DFT (r2SCAN) gives amorphous In64Zn36 oxide (remark: a learned potential made the glass) a static dielectric constant of 15.8. r²SCAN+rVV10 gives amorphous As43Se57 (remark: a learned potential made the glass) a density ρ of 4.436 g cm⁻³, a Young's modulus (Y) of 15.4 GPa, an average coordination number Z of 2.43, a bond length (mean) of 2.430 Å and an energy of formation of -0.0301 eV per atom. r²SCAN+rVV10 predicts that amorphous C64Si31N5 at 2.458 g/cm³ (remark: a learned potential made the glass) has a Young's modulus (Y) of 211 GPa, an average coordination number Z of 3.45, a bond length (mean) of 1.752 Å, an energy of formation of 0.360 eV per atom and a P of -3.7 GPa. r²SCAN+rVV10 predicts that a-Ge0.39Se0.31As0.23Te0.07 (remark: a learned potential made the glass) has a density ρ of 4.841 g cm⁻³, a Young's modulus (Y) of 30.8 GPa, an average coordination number Z of 3.00, a bond length (mean) of 2.481 Å and an energy of formation of -0.0329 eV per atom.